Relaxed structures from a DFT study of S on Si's site at the Frank partial of interstitial type in Si (Fd-3m)

They can include metastable forms and reference structures, such as a clean host or a free molecule. Learned potentials proposed many of the starting structures, and made any amorphous part.

The defect in the dipole's cell (SSi623, charge -2), relaxed in r2SCAN:
624
Lattice="20.0514 -20.3168 -0.0005 20.2121 20.3168 -0.0013 0 0 15.3992" pbc="T T T"
Si 25.348 -12.394 0.017
Si 25.362 -10.052 0.05
Si 18.629 -9.752 0.02
Si 14.093 -9.145 0.01
Si 20.88 -9.011 0.036
Si 14.125 -6.753 0.045
Si 25.566 6.76 0.032
Si 18.805 9.023 0.031
Si 25.597 9.153 -0.001
Si 21.057 9.765 0.011
Si 14.32 10.066 0.05
Si 14.333 12.412 0.013
Si 27.648 -9.522 0.09
Si 27.644 -7.142 0.097
Si 20.907 -6.66 0.07
Si 29.909 -6.558 0.099
Si 23.185 -5.977 0.082
Si 16.357 -5.886 0.064
Si 29.926 -4.166 0.122
Si 23.23 -3.602 0.115
Si 16.378 -3.507 0.111
Si 25.51 -2.892 0.129
Si 11.803 -2.8 0.118
Si 18.653 -2.733 0.115
Si 21.035 2.744 0.111
Si 27.892 2.768 0.088
Si 23.313 3.515 0.098
Si 16.452 3.611 0.128
Si 23.332 5.894 0.054
Si 16.497 5.987 0.089
Si 9.773 6.565 0.123
Si 18.777 6.671 0.067
Si 12.038 7.149 0.108
Si 12.036 9.53 0.087
Si 25.469 -0.47 0.2
Si 18.706 -0.362 0.176
Si 20.978 0.373 0.166
Si 14.166 2.904 0.158
Si 9.755 4.169 0.172
Si 27.744 0.256 0.265
Si 14.177 0.485 0.272
Si 11.919 -0.287 0.421
Si 8.302 -1.343 1.477
Si 6.015 -1.142 1.605
Si 33.656 -1.093 1.657
Si 5.952 1.121 1.663
Si 33.807 1.174 1.733
Si 3.842 1.952 1.748
Si 22.088 18.344 1.739
Si 19.746 -19.144 1.761
Si 6.405 -4.782 1.842
Si 8.519 -3.639 1.844
Si 35.791 -1.911 1.756
S 31.667 1.584 1.798
Si 37.813 1.992 1.75
Si 22.141 16 1.837
Si 19.941 19.159 1.76
Si 24.112 -16.064 1.874
Si 17.552 -15.982 1.853
Si 19.749 -15.197 1.865
Si 26.436 -13.252 1.941
Si 13.07 -13.151 1.89
Si 19.742 -12.863 1.904
Si 15.256 -12.199 1.903
Si 21.98 -12.139 1.921
Si 15.256 -9.844 1.933
Si 10.794 -9.563 1.898
Si 17.487 -9.003 1.949
Si 10.868 -7.192 1.891
Si 33.318 -4.718 1.894
Si 35.612 -4.223 1.869
Si 31.237 3.78 1.942
Si 6.357 4.739 1.899
Si 33.356 4.849 1.872
Si 28.819 7.198 1.892
Si 22.208 9.022 1.939
Si 28.897 9.571 1.894
Si 24.441 9.869 1.92
Si 17.71 12.159 1.914
Si 24.453 12.229 1.885
Si 19.949 12.881 1.894
Si 26.638 13.206 1.868
Si 13.245 13.27 1.94
Si 19.942 15.213 1.854
Si 28.735 -10.438 2.018
Si 22.003 -9.802 1.957
Si 24.281 -9.173 1.976
Si 30.993 -7.487 2.013
Si 24.309 -6.807 2.003
Si 17.508 -6.643 1.985
Si 26.593 -6.178 2.021
Si 12.972 -6.008 1.973
Si 19.769 -5.877 1.999
Si 26.643 -3.761 2.045
Si 12.974 -3.579 2.033
Si 19.805 -3.515 2.035
Si 22.091 -2.793 2.044
Si 15.227 -2.721 2.043
Si 24.466 2.724 2.027
Si 19.885 3.529 2.033
Si 26.725 3.571 2.002
Si 19.92 5.893 1.995
Si 26.72 6.006 1.957
Si 13.107 6.214 2.036
Si 22.185 6.659 1.976
Si 15.388 6.834 2.01
Si 8.689 7.5 2.033
Si 15.411 9.198 1.975
Si 17.689 9.823 1.953
Si 10.95 10.45 2.014
Si 28.929 -3.093 2.06
Si 22.12 -0.418 2.096
Si 24.383 0.332 2.128
Si 17.57 0.429 2.11
Si 17.597 2.805 2.055
Si 10.79 3.16 2.131
Si 13.069 3.807 2.074
Si 28.95 -0.616 2.172
Si 15.307 -0.328 2.169
Si 10.876 0.723 2.422
Si 8.827 -0.07 3.338
Si 30.893 0.195 3.394
Si 5.038 -1.937 3.553
Si 32.527 -1.529 3.629
Si 7.151 1.593 3.584
Si 20.757 -18.342 3.696
Si 2.883 -1.165 3.655
Si 36.837 -1.136 3.676
Si 2.842 1.15 3.673
Si 36.879 1.177 3.695
Si 34.752 1.983 3.661
Si 18.924 18.353 3.686
Si 20.825 -15.998 3.787
Si 23.043 -15.261 3.803
Si 16.478 -15.201 3.793
Si 16.42 -12.88 3.826
Si 23.071 -12.946 3.843
Si 18.636 -12.085 3.836
Si 11.941 -10.211 3.827
Si 9.716 -6.54 3.805
Si 5.199 -4.229 3.758
Si 9.745 -4.154 3.791
Si 32.235 -3.835 3.808
Si 7.441 3.879 3.82
Si 29.934 4.179 3.85
Si 34.523 4.269 3.798
Si 29.973 6.568 3.811
Si 32.096 7.745 3.816
Si 25.598 9.152 3.847
Si 27.749 10.231 3.819
Si 21.064 12.107 3.823
Si 27.809 12.594 3.798
Si 23.282 12.907 3.807
Si 16.615 12.968 3.833
Si 23.24 15.231 3.767
Si 16.642 15.285 3.792
Si 18.865 16.01 3.776
Si 25.352 -12.389 3.866
Si 25.368 -10.044 3.898
Si 18.637 -9.744 3.871
Si 27.653 -9.511 3.937
Si 14.095 -9.139 3.861
Si 20.888 -9.003 3.885
Si 27.651 -7.126 3.943
Si 14.126 -6.749 3.895
Si 20.916 -6.652 3.919
Si 29.914 -6.537 3.945
Si 23.196 -5.967 3.932
Si 16.358 -5.883 3.914
Si 27.89 2.792 3.939
Si 23.315 3.516 3.945
Si 23.333 5.895 3.903
Si 16.497 5.987 3.938
Si 18.778 6.672 3.917
Si 25.567 6.758 3.879
Si 18.805 9.023 3.88
Si 12.035 9.531 3.936
Si 21.058 9.765 3.861
Si 14.321 10.063 3.898
Si 14.335 12.408 3.861
Si 29.923 -4.133 3.968
Si 23.243 -3.593 3.963
Si 16.379 -3.505 3.961
Si 25.531 -2.887 3.98
Si 11.802 -2.8 3.968
Si 18.654 -2.732 3.965
Si 18.709 -0.361 4.026
Si 20.983 0.373 4.015
Si 21.037 2.744 3.96
Si 14.166 2.903 4.008
Si 16.452 3.612 3.977
Si 9.754 4.168 4.022
Si 9.773 6.565 3.973
Si 12.038 7.149 3.957
Si 25.546 -0.473 4.063
Si 27.838 0.267 4.116
Si 14.175 0.485 4.121
Si 11.917 -0.287 4.271
Si 8.301 -1.343 5.326
Si 31.452 1.421 5.377
Si 6.014 -1.142 5.456
Si 33.753 -1.093 5.55
Si 5.949 1.12 5.514
Si 33.725 1.168 5.523
Si 19.769 -19.148 5.631
Si 35.855 -1.939 5.609
Si 3.838 1.952 5.602
Si 37.846 1.992 5.636
Si 22.086 18.342 5.59
Si 19.937 19.156 5.612
Si 24.112 -16.063 5.725
Si 17.562 -15.981 5.713
Si 19.756 -15.195 5.72
Si 13.06 -13.174 5.737
Si 10.867 -7.189 5.741
Si 6.405 -4.782 5.693
Si 33.326 -4.709 5.734
Si 35.627 -4.239 5.719
Si 8.519 -3.639 5.694
Si 31.186 3.698 5.74
Si 6.357 4.74 5.748
Si 33.3 4.819 5.72
Si 28.82 7.207 5.748
Si 28.895 9.578 5.745
Si 24.453 12.229 5.735
Si 19.949 12.88 5.744
Si 26.639 13.205 5.719
Si 19.944 15.213 5.706
Si 22.142 15.998 5.687
Si 26.436 -13.25 5.79
Si 19.745 -12.863 5.757
Si 15.245 -12.207 5.752
Si 21.981 -12.14 5.772
Si 15.253 -9.849 5.783
Si 22.002 -9.804 5.807
Si 10.793 -9.559 5.751
Si 24.279 -9.179 5.826
Si 17.485 -9.005 5.799
Si 17.509 -6.643 5.834
Si 12.971 -6.007 5.823
Si 19.772 -5.876 5.847
Si 19.92 5.893 5.844
Si 26.721 6.015 5.808
Si 22.185 6.659 5.825
Si 22.208 9.022 5.789
Si 15.411 9.197 5.825
Si 17.689 9.824 5.801
Si 24.442 9.868 5.77
Si 17.71 12.161 5.762
Si 13.248 13.276 5.78
Si 28.736 -10.433 5.865
Si 30.996 -7.479 5.86
Si 24.303 -6.816 5.854
Si 26.584 -6.197 5.874
Si 26.622 -3.79 5.9
Si 12.972 -3.578 5.883
Si 19.809 -3.513 5.883
Si 28.903 -3.145 5.939
Si 22.097 -2.789 5.891
Si 15.225 -2.721 5.893
Si 22.137 -0.415 5.938
Si 24.469 2.73 5.876
Si 17.597 2.805 5.903
Si 19.885 3.529 5.881
Si 26.724 3.583 5.859
Si 13.068 3.807 5.923
Si 13.107 6.213 5.885
Si 15.388 6.834 5.86
Si 8.689 7.503 5.881
Si 10.951 10.455 5.861
Si 15.305 -0.328 6.018
Si 24.411 0.337 5.971
Si 17.567 0.429 5.957
Si 10.789 3.159 5.981
Si 28.842 -0.706 6.179
Si 10.874 0.722 6.272
Si 8.825 -0.07 7.188
Si 30.862 0.088 7.177
Si 5.039 -1.939 7.404
Si 7.15 1.592 7.434
Si 32.532 -1.574 7.452
Si 2.883 -1.167 7.506
Si 36.844 -1.137 7.539
Si 2.848 1.148 7.534
Si 36.817 1.177 7.537
Si 34.67 1.96 7.473
Si 18.928 18.355 7.547
Si 20.764 -18.344 7.565
Si 20.827 -16 7.64
Si 16.455 -15.212 7.638
Si 5.201 -4.231 7.61
Si 9.744 -4.154 7.642
Si 34.498 4.251 7.635
Si 23.241 15.23 7.618
Si 16.645 15.277 7.648
Si 18.865 16.011 7.627
Si 23.043 -15.263 7.654
Si 16.411 -12.889 7.673
Si 23.07 -12.948 7.694
Si 25.351 -12.392 7.717
Si 18.628 -12.091 7.685
Si 11.94 -10.217 7.677
Si 25.365 -10.049 7.749
Si 18.632 -9.749 7.72
Si 14.093 -9.143 7.71
Si 20.884 -9.007 7.735
Si 14.125 -6.752 7.744
Si 9.716 -6.54 7.657
Si 32.245 -3.864 7.661
Si 7.441 3.879 7.669
Si 29.938 4.178 7.673
Si 29.97 6.559 7.667
Si 25.567 6.76 7.732
Si 32.091 7.739 7.663
Si 18.805 9.024 7.729
Si 25.597 9.154 7.699
Si 21.059 9.765 7.711
Si 14.32 10.066 7.745
Si 27.75 10.23 7.673
Si 21.065 12.107 7.673
Si 14.334 12.412 7.708
Si 27.809 12.594 7.65
Si 23.283 12.906 7.657
Si 16.617 12.963 7.686
Si 27.651 -9.518 7.787
Si 27.648 -7.137 7.796
Si 20.911 -6.656 7.769
Si 29.913 -6.554 7.802
Si 23.191 -5.973 7.782
Si 16.357 -5.885 7.763
Si 29.93 -4.158 7.835
Si 23.236 -3.598 7.815
Si 16.378 -3.506 7.809
Si 25.523 -2.893 7.835
Si 11.802 -2.8 7.818
Si 18.653 -2.733 7.812
Si 21.036 2.745 7.808
Si 27.888 2.807 7.797
Si 23.314 3.516 7.796
Si 16.452 3.612 7.826
Si 23.333 5.896 7.753
Si 16.497 5.987 7.787
Si 9.773 6.565 7.821
Si 18.778 6.672 7.766
Si 12.038 7.148 7.805
Si 12.036 9.53 7.782
Si 25.522 -0.474 7.933
Si 18.709 -0.362 7.869
Si 20.984 0.374 7.855
Si 14.165 2.903 7.857
Si 9.754 4.168 7.871
Si 27.789 0.291 8.047
Si 14.173 0.485 7.97
Si 11.917 -0.288 8.12
Si 8.301 -1.344 9.178
Si 31.367 1.349 9.191
Si 6.013 -1.142 9.307
Si 33.653 1.153 9.349
Si 33.715 -1.108 9.394
Si 5.954 1.12 9.368
Si 22.089 18.343 9.443
Si 19.733 -19.147 9.481
Si 6.406 -4.785 9.546
Si 8.519 -3.64 9.545
Si 35.828 -1.939 9.458
Si 3.844 1.951 9.458
Si 37.795 1.984 9.482
Si 22.142 15.999 9.538
Si 19.942 19.157 9.467
Si 24.113 -16.065 9.576
Si 17.546 -15.988 9.557
Si 19.744 -15.202 9.567
Si 26.435 -13.254 9.64
Si 13.05 -13.194 9.584
Si 19.737 -12.869 9.606
Si 15.235 -12.218 9.6
Si 21.974 -12.145 9.621
Si 15.247 -9.858 9.632
Si 10.793 -9.563 9.601
Si 17.479 -9.011 9.648
Si 10.867 -7.192 9.592
Si 33.323 -4.724 9.594
Si 35.621 -4.242 9.57
Si 31.17 3.645 9.564
Si 6.358 4.737 9.598
Si 33.279 4.795 9.561
Si 28.822 7.198 9.604
Si 22.208 9.023 9.639
Si 28.896 9.57 9.6
Si 24.442 9.868 9.622
Si 17.711 12.158 9.614
Si 24.453 12.229 9.587
Si 19.949 12.88 9.595
Si 26.64 13.202 9.574
Si 13.247 13.265 9.634
Si 19.944 15.213 9.556
Si 28.734 -10.441 9.716
Si 21.996 -9.81 9.657
Si 24.273 -9.186 9.675
Si 30.996 -7.499 9.711
Si 24.295 -6.824 9.704
Si 17.503 -6.649 9.684
Si 26.576 -6.208 9.724
Si 12.971 -6.01 9.673
Si 19.765 -5.882 9.696
Si 12.973 -3.58 9.733
Si 19.8 -3.518 9.732
Si 22.085 -2.795 9.741
Si 15.226 -2.721 9.742
Si 24.46 2.728 9.729
Si 19.884 3.53 9.731
Si 26.716 3.582 9.717
Si 19.92 5.894 9.694
Si 26.718 6.014 9.662
Si 13.107 6.214 9.734
Si 22.185 6.66 9.676
Si 15.388 6.834 9.708
Si 8.688 7.497 9.732
Si 15.411 9.198 9.673
Si 17.689 9.822 9.652
Si 10.951 10.442 9.71
Si 26.612 -3.803 9.751
Si 28.892 -3.16 9.791
Si 22.108 -0.419 9.787
Si 24.37 0.333 9.826
Si 17.566 0.43 9.802
Si 17.596 2.805 9.752
Si 10.79 3.16 9.831
Si 13.069 3.807 9.773
Si 15.304 -0.329 9.865
Si 28.816 -0.721 10.056
Si 10.878 0.722 10.121
Si 8.831 -0.072 11.038
Si 30.827 0.092 11.067
Si 5.037 -1.937 11.255
Si 32.502 -1.574 11.308
Si 7.159 1.592 11.284
Si 34.583 1.936 11.325
Si 20.747 -18.347 11.408
Si 2.881 -1.166 11.36
Si 36.83 -1.139 11.382
Si 2.836 1.149 11.381
Si 36.753 1.175 11.387
Si 18.918 18.357 11.393
Si 20.821 -16.003 11.487
Si 23.039 -15.266 11.503
Si 16.441 -15.223 11.484
Si 23.065 -12.953 11.543
Si 16.401 -12.899 11.521
Si 18.618 -12.098 11.533
Si 11.94 -10.224 11.527
Si 9.717 -6.543 11.508
Si 5.198 -4.228 11.46
Si 9.745 -4.156 11.493
Si 32.232 -3.867 11.514
Si 7.442 3.88 11.52
Si 29.948 4.139 11.518
Si 34.482 4.234 11.477
Si 29.978 6.53 11.516
Si 32.088 7.73 11.509
Si 27.755 10.22 11.531
Si 21.063 12.108 11.524
Si 27.812 12.587 11.505
Si 23.282 12.907 11.508
Si 16.617 12.963 11.536
Si 23.239 15.231 11.469
Si 16.645 15.278 11.497
Si 18.863 16.013 11.475
Si 25.346 -12.398 11.565
Si 25.359 -10.056 11.598
Si 18.626 -9.756 11.569
Si 27.646 -9.528 11.636
Si 14.091 -9.146 11.56
Si 20.876 -9.015 11.584
Si 27.639 -7.15 11.646
Si 14.124 -6.755 11.594
Si 20.902 -6.664 11.617
Si 29.908 -6.576 11.645
Si 23.18 -5.984 11.631
Si 16.355 -5.887 11.613
Si 27.881 2.788 11.648
Si 23.311 3.518 11.648
Si 23.332 5.897 11.605
Si 16.497 5.988 11.637
Si 18.777 6.672 11.617
Si 25.567 6.761 11.585
Si 18.805 9.024 11.581
Si 25.598 9.153 11.551
Si 12.036 9.528 11.635
Si 21.057 9.765 11.562
Si 14.322 10.061 11.596
Si 14.336 12.404 11.56
Si 29.919 -4.19 11.676
Si 23.221 -3.609 11.663
Si 16.377 -3.508 11.66
Si 25.504 -2.912 11.684
Si 11.803 -2.8 11.668
Si 18.651 -2.734 11.662
Si 18.697 -0.363 11.718
Si 20.964 0.374 11.704
Si 21.032 2.745 11.659
Si 14.166 2.904 11.707
Si 16.452 3.612 11.676
Si 9.755 4.168 11.721
Si 9.773 6.564 11.672
Si 12.039 7.147 11.656
Si 25.472 -0.493 11.774
Si 14.177 0.485 11.82
Si 27.717 0.262 11.88
Si 11.919 -0.288 11.97
Si 8.305 -1.344 13.026
Si 6.018 -1.142 13.155
Si 33.703 -1.117 13.246
Si 5.956 1.12 13.213
Si 33.558 1.14 13.219
Si 31.25 1.261 13.162
Si 19.718 -19.147 13.325
Si 35.82 -1.934 13.304
Si 3.847 1.952 13.299
Si 37.775 1.982 13.316
Si 22.08 18.344 13.293
Si 19.929 19.157 13.316
Si 24.112 -16.064 13.424
Si 17.543 -15.991 13.401
Si 19.74 -15.205 13.415
Si 13.045 -13.202 13.431
Si 15.23 -12.222 13.449
Si 10.868 -7.195 13.442
Si 6.405 -4.781 13.393
Si 33.325 -4.728 13.436
Si 35.62 -4.238 13.415
Si 8.52 -3.64 13.394
Si 31.173 3.591 13.419
Si 6.357 4.738 13.448
Si 33.266 4.785 13.401
Si 24.452 12.229 13.436
Si 19.947 12.882 13.445
Si 26.638 13.206 13.42
Si 19.94 15.215 13.406
Si 22.138 16 13.388
Si 26.435 -13.253 13.49
Si 19.732 -12.874 13.453
Si 21.968 -12.153 13.47
Si 15.246 -9.861 13.481
Si 21.986 -9.82 13.506
Si 10.794 -9.568 13.451
Si 24.26 -9.203 13.525
Si 17.478 -9.013 13.498
Si 17.503 -6.65 13.534
Si 12.971 -6.01 13.523
Si 19.765 -5.883 13.547
Si 19.92 5.893 13.544
Si 26.722 6.009 13.512
Si 22.184 6.659 13.526
Si 28.84 7.169 13.462
Si 22.207 9.022 13.489
Si 15.411 9.199 13.526
Si 28.905 9.55 13.456
Si 17.688 9.824 13.504
Si 24.441 9.869 13.471
Si 17.708 12.161 13.466
Si 13.247 13.264 13.482
Si 28.734 -10.439 13.567
Si 30.995 -7.494 13.564
Si 24.274 -6.847 13.553
Si 26.548 -6.242 13.574
Si 26.569 -3.854 13.601
Si 12.973 -3.58 13.583
Si 19.8 -3.519 13.583
Si 28.832 -3.239 13.613
Si 22.085 -2.794 13.593
Si 15.226 -2.721 13.593
Si 22.091 -0.418 13.631
Si 24.461 2.726 13.577
Si 17.596 2.805 13.604
Si 19.884 3.529 13.582
Si 26.723 3.58 13.565
Si 13.069 3.807 13.623
Si 13.107 6.214 13.585
Si 15.388 6.834 13.56
Si 8.688 7.499 13.582
Si 10.951 10.446 13.563
Si 15.306 -0.328 13.718
Si 24.343 0.334 13.668
Si 17.569 0.429 13.657
Si 10.791 3.16 13.681
Si 28.73 -0.841 13.79
Si 10.878 0.723 13.971
Si 8.83 -0.07 14.888
Si 30.607 -0.117 14.952
Si 5.04 -1.937 15.101
Si 32.454 -1.582 15.125
Si 7.155 1.593 15.132
Si 34.591 1.962 15.134
Si 20.758 -18.344 15.24
Si 2.884 -1.165 15.204
Si 36.817 -1.135 15.232
Si 2.844 1.149 15.221
Si 36.759 1.18 15.236
Si 18.909 18.36 15.247
Si 20.822 -16 15.334
Si 16.455 -15.215 15.332
Si 5.199 -4.228 15.308
Si 9.746 -4.154 15.342
Si 34.492 4.256 15.311
Si 27.81 12.592 15.348
Si 23.24 15.231 15.317
Si 16.638 15.286 15.348
Si 18.858 16.015 15.327
Si 23.04 -15.264 15.352
Si 23.067 -12.95 15.392
Si 16.407 -12.891 15.368
Si 18.624 -12.094 15.382
Si 11.942 -10.225 15.377
Si 9.717 -6.541 15.356
Si 32.246 -3.877 15.356
Si 7.442 3.88 15.369
Si 29.978 4.093 15.383
Si 29.993 6.505 15.389
Si 32.094 7.727 15.362
Si 27.75 10.228 15.37
Si 21.064 12.107 15.372
Si 23.282 12.907 15.357
Si 16.614 12.969 15.389
